First-principles data

V_N+F defect near the interface of a pseudomorphic Al₀.₂₅Ga₀.₇₅N film on GaN(0001), 1.0 Å into the Al0.25Ga0.75N from interface 1, the Ga face, (0001), of GaN against Al0.25Ga0.75N
functional: HSE06
remark: one site in one model; not checked against measurements
reaction energy ΔE of passivation by atom exchange with F₂ molecules, for a Fermi level in the middle of the GaN band gap (ΔE < 0 if exothermic): -4.24 eV
passivation energy E_pass (HF in, 1/2 H₂ out, negative = exothermic) at midgap Fermi level of GaN: -1.33 eV